Simulation summary

Compound	Symmetry	Case	Functional	Remark	Result
2H-stacked WSe2 (P63/mmc) in which tin substitutes for 4.17% of the tungsten atoms (impurity density 6.7×10²⁰ cm⁻³)	-	bulk layered crystal, ordered array of neutral dopants, lattice fixed at undoped r2SCAN+rVV10, site symmetry -6m2	r²SCAN+rVV10	not checked against measurements; another form is close in energy, and other methods may prefer it	lattice strain perpendicular to c if the cell were freed 0.747 %; linear lattice strain per dopant density 6.02 Å³; theoretical change in the band gap from the dopants' lattice strain alone -0.020 eV
α-cristobalite SiO2(101) with 4.9 single silanols per nm²	-	reaction O-Co(iPr-amd)* + N2H4 → O-Co(NHNH2)* + HiPr-amd (co-reactant's ligand exchange; following O-H* + Co(iPr-amd)2 → O-Co(iPr-amd)* + HiPr-amd; the grafted Co is bonded to one O and one OH of the surface; iPr-amd = N,N'-diisopropylacetamidinato), 1.63 nm² cell	r²SCAN+rVV10	this method missed its lab check on barriers; the reference surface isn't in its lowest form; the reference surface relaxed to a lower form	activation barrier (from the adsorbed state) 0.40 eV; transition-state energy (relative to the separated reactants) -0.98 eV; reverse barrier (from the adsorbed products) 0.25 eV; overall barrier (largest rise from any state to a later one, desorption included) 1.94 eV
C dangling bond (backed by three C, a C on a Si site of the top layer) with added O near the interface of SiO2 on the polar faces of 4H-SiC (model 4)	-	1.1 Å inside 4H-SiC from interface 1, SiO2/4H-SiC on the (0001) Si face	TASK	one site in one model; shallow levels aren't counted; a lower structure may be missing; the passivant also bonds to other atoms; the defect moves or rebonds away from this site; its depth differs with its charge	stable charge with the Fermi level at the VBM of 4H-SiC 1 e; stable charge with the Fermi level at the CBM of 4H-SiC -1 e
amorphous In-Ga-Zn oxide (In:Ga:Zn = 1:4:1)	-	O atom (bonded to 1 In and 2 Ga; 3.63 Å from the defect) at an O vacancy holding one H (charge -1; as H on metal; the missing O was bonded to 1 In and 3 Ga; nearest metals Ga at 1.8 Å, Ga at 2.0 Å, In at 2.5 Å, Ga at 2.5 Å and Ga at 3.1 Å)	r²SCAN	such values missed their lab check; a learned potential made the glass; metals trap two of the electrons, and in HSE06 such forms are almost never as stable as charge +1	quadrupole coupling C_Q of ¹⁷O -5.77 MHz; field-gradient asymmetry η 0.89
adsorbate-free (100) surface of Si0.5Ge0.5 with p(2×2)-ordered tilted dimers	-	surface Si atom (bonded to Si and 2 Ge, and to Cl of the adsorbate; 0.7 Å below the adsorbate-free surface's top heavy atom) beside intact adsorbed HfCl4, surface coverage 0.82 nm⁻²	r²SCAN+rVV10	one random arrangement of the alloy	bond length Si-Si 2.33 Å; shortest bond length Si-Ge 2.39 Å; longest bond length Si-Ge 2.46 Å; bond length Si-Cl (to the adsorbate) 2.31 Å
a-In-Ga-O (cation ratio In:Ga = 1:1)	-	Ga atom (bonded to 4 O; 2.62 Å from the defect) at an O vacancy with one H 2.1 Å away (charge -1; as H on metal; the missing O was bonded to 2 In and 1 Ga; the metals nearest to the vacant site are Ga at 1.6 Å, In at 2.0 Å, In at 2.2 Å, In at 3.7 Å and Ga at 3.7 Å)	r²SCAN	such values missed their lab check; a learned potential made the glass; it may ionize in a larger cell; metals trap two of the electrons, and in HSE06 such forms are almost never as stable as charge +1	quadrupole coupling C_Q of ⁷¹Ga -19.4 MHz; field-gradient asymmetry η 0.83
m-ZrO2	-	yttrium on the zirconium site (Y_Zr), charge +1, spin 1, about C1 symmetry, nucleus: O with 3 Zr at 2.07 to 2.17 Å, 2.66 Å from the atom with the most spin	r²SCAN on HSE06 geometries	a lower, rearranged state exists; in a test radical the isotropic part was over 25% off the all-electron value	isotropic ¹⁷O hyperfine coupling a -6.74 MHz; axial ¹⁷O hyperfine coupling b (A∥ = a + 2b) -6.49 MHz
AlMo3	Pm-3n	O atoms dispersed at random in the lattice interstices, 12.0 defects per 100 lattice sites, static lattice, directionally averaged	r²SCAN + Kubo-Greenwood on PBEsol geometries	not checked against measurements	residual resistivity 137 μΩ cm; residual resistivity per defect concentration 11 μΩ cm per % of sites